compound & symmetry & case & measured & functional & result \\
\hline
MgBe2SeS2 & Cc & [001] axis strained uniaxially by +2.4% & - & r²SCAN & volume 18.1 Å³ per atom \\
KC2N2Br & C2/m & - & - & r²SCAN & hole mass (harmonic mean over directions) 2.764 m_e; shear modulus (Hill average) 4.33 GPa; Young's modulus (Hill average) 11.69 GPa; Poisson's ratio (Hill average) 0.351; longitudinal speed of sound in a polycrystal 3.047 km/s \\
Hf2NbTiN2 & Amm2 & - & - & HSE & density of states within about 0.2 eV of the Fermi level 0.319 states/eV per atom \\
Zr3Ti3SiAs2 & P-62m & - & - & GGA-PBEsol & volume 17.2 Å³ per atom \\
CrMn2Si & Fm-3m & on the lattice of WMn2Si & - & GGA-PBEsol & density of states within about 0.2 eV of the Fermi level 0.995 states/eV per atom; mean Fermi velocity 1.866 10⁵ m/s; spin polarisation near the Fermi level -54.29 %; largest spin moment on one atom 0.504 μB \\
Co4ZrTaSi4 & Cmmm & -0.8% biaxial strain in the (001) plane & - & r²SCAN & density of states within about 0.2 eV of the Fermi level 0.402 states/eV per atom; energy relative to the unstrained cell 2.492 meV/atom; mean in-plane stress, positive in tension -3.899 GPa \\
Heusler MgNi2In & Fm-3m & - & - & TPSS & volume 14.4 Å³ per atom \\
SrRhGa & P4/nmm & - & - & MACE-MPA-0 (machine-learned potential) & volume 24.7 Å³ per atom \\
Rb2CsKAg4Te4 & C2/m & - & - & AM05 & hole mass (harmonic mean over directions) 0.120 m_e \\
CoPt3Al4 & R3 & under 3 GPa pressure & - & r²SCAN & volume 13.7 Å³ per atom \\
2H-NbS2 & P6_3/mmc & - & band gap = 0 eV (2H, a metal, no gap) & HISS & calculated band gap 0.00 eV \\
HfV2S2Se3Te & Cm & - & - & HISS & net moment 0.28 μB per atom \\